DFT results

thermal ALD of Rh on Rh(211) using CpRh(COD) and N₂H₄, doses: 10 Pa for 2 s then 100 Pa for 10 s, with 5 s purges, cod: 1,5-cyclooctadiene / a mean-field microkinetic model on rev-vdW-DF2 (worse than guessing on published processes) (remark: this model missed its lab check; every site acts as a step edge in the model; the precursor already loosens a ligand as it lands; the model has no sink for the precursor's carbon, so any that stays limits growth; self-limited growth) / net Rh GPC at 400 °C 1.2 atoms/nm²